Calculated properties

- bare m-HfO2(001) surface, surface Hf atom (bonded to 6 O, and to Cl of the adsorbate; 1.2 Å below the adsorbate-free surface's top heavy atom) beside intact adsorbed BCl3, areal coverage of 0.95 per square nanometer: HSE06 ΔSCF on r2SCAN+rVV10 geometries (remark: its lab check passed, but had no case like this; the surface is metastable, as it has a lower form; its calibration, in a metal, may not carry over; at best metastable, as a reacted form is lower; a bond of the surface opens; less sure for a transition metal in a compound) core-level Hf 4f7/2 binding energy (from the vacuum level of the adsorbate-free surface, calibrated to one measured line) 22.40 eV